First-principles data

| Compound | Case | Method | Remark | Threshold recoil energy for ejection of Hf as HfF2O [eV] |
|---|---|---|---|---|
| fluorinated monoclinic HfO2(001) with 7.6 bridging F per nm² | recoil ejection of HfF2 from the surface, outward normal recoil on the HfF2 moiety as a whole, bridging ligands shared with neighbours included, surface coordination 4 Hf-O/2 F-Hf, Hf 1.13 Å down from the highest atom, 1.06 nm² surface cell, 0 K | r²SCAN molecular dynamics | not checked against measurements; may be off, as the trajectory didn't conserve energy well; it passes close to another atom; the threshold for a recoil of one of its atoms alone could be quite different | 15.2 |